* amorphous phase of In-Ga-Zn-O with 4:1:1 cation stoichiometry, In atom (bonded to 5 O; 3.71 Å from the defect) at an O vacancy (charge +2; the missing O was bonded to 4 In; nearest metals In at 2.2 Å, In at 2.2 Å, In at 2.7 Å, In at 3.4 Å and In at 3.7 Å): r²SCAN (remark: such values missed their lab check, which had only other elements; a learned potential made the glass; includes a lasting rearrangement of the glass; the sign means little, as η is near 1) ¹¹⁵In C_Q -223 MHz, quadrupolar asymmetry parameter ηQ 0.95